We ran PBE0-D3(BJ)/SMD//B3LYP-D4 with no outer waters on the aqueous conversion of [Ce(NO3)(H2O)8]²⁺ (capped square antiprismatic, doublet, ligand bound by 1 O) to [Ce(NO3)(H2O)7]²⁺ (capped square antiprismatic, doublet, ligand bound by 2 O) (balanced by liquid water; ligand, in any protonation state: nitrate) (remark: not checked against measurements) and found that its Gibbs energy change under standard-state conditions at 25 °C is -13.3 kJ mol⁻¹.